First-principles data

Within DFT-r2SCAN, tetragonal Ca5Au4Bi (P4/mmm) is found to have a field gradient Vzz (Bi) of -35.8 ×10²¹ V/m², a field gradient's asymmetry (Bi) of 0.00, a quadrupole coupling size (Bi) of 365 MHz and a highest NQR line (Bi) of 60.8 MHz.
K3LaU2Te6 (C2/m) was studied in r2SCAN+rVV10, where its field gradient Vzz (La) equals 1.78 ×10²¹ V/m², its field gradient's asymmetry (La) equals 0.05, its quadrupole coupling size (La) equals 8.89 MHz and its highest NQR line (La) equals 1.90 MHz.
Within DFT-r2SCAN, monoclinic LaYO2(O2) (Cm) is found to have a field gradient Vzz (La) of 4.36 ×10²¹ V/m², a field gradient's asymmetry (La) of 0.51, a quadrupole coupling size (La) of 21.7 MHz, a highest NQR line (La) of 4.53 MHz, a field gradient Vzz (Y) of 2.68 ×10²¹ V/m² and a field gradient's asymmetry (Y) of 0.05.
Hf2Pd3Pt3 (Pmmm) was studied in DFT-r2SCAN, where its field gradient Vzz (Hf) equals 3.43 ×10²¹ V/m², its field gradient's asymmetry (Hf) equals 1, its quadrupole coupling size (Hf) equals 280 MHz and its highest NQR line (Hf) equals 53.5 MHz.
τ-phase U2Co21B6 was studied in DFT-r2SCAN, where its field gradient Vzz (U) equals 0.00 ×10²¹ V/m², its field gradient Vzz (B) equals 0.32 ×10²¹ V/m², its field gradient's asymmetry (B) equals 0.00, its quadrupole coupling size (B) equals 0.316 MHz and its highest NQR line (B) equals 0.158 MHz.
hexagonal Y2MnCo3 (P63/mmc) was studied in DFT-r2SCAN, where its field gradient Vzz (Co) equals 1.04 ×10²¹ V/m², its field gradient's asymmetry (Co) equals 0.72, its quadrupole coupling size (Co) equals 10.5 MHz and its highest NQR line (Co) equals 2.13 MHz.
Within DFT-r2SCAN, Tl2Cu2NpS4 (C2/m) is found to have a field gradient Vzz (Tl) of -3.88 ×10²¹ V/m², a field gradient's asymmetry (Tl) of 0.09, a field gradient Vzz (Cu) of -1.11 ×10²¹ V/m², a field gradient's asymmetry (Cu) of 0.43, a quadrupole coupling size (Cu) of 5.90 MHz and a highest NQR line (Cu) of 3.04 MHz.
Sr2BiFeO6 (Fm-3m) was studied in r2SCAN+U, where its field gradient Vzz (O) equals 10.9 ×10²¹ V/m², its field gradient's asymmetry (O) equals 0.00, its quadrupole coupling size (O) equals 6.76 MHz and its highest NQR line (O) equals 2.03 MHz.